Calculated properties

(101) surface of α-cristobalite SiO2 with 4.9 Q³ silanols/nm², band of the rock of CH3 bonded to O (2 modes per cell) at the reacting site after the step O-HfCl3* + MeOH → O-HfCl2(OMe)* + HCl (earlier: HfCl4 binds at O-H and loses Cl as HCl), in-plane cell area of 1.6 nm² / DFT-PBEsol (remark: not checked against measurements; the product may have lower forms; rough, from few k-points) / infrared intensity (per cell, summed over both in-plane directions): 120 km/mol
otherwise H-covered Si(001)-2×1, band of the antisymmetric deformation of SiH3 bonded to C (2 modes per cell) at the reacting site after the step Si2H6(g) → SiH3* + SiH3* (at the two atoms of one dimer (bare Si and bare C)), 2.4 nm² cell / rev-vdW-DF2 (remark: not checked against measurements; the product may have lower forms) / infrared intensity (per cell, field normal to the surface): 11 km/mol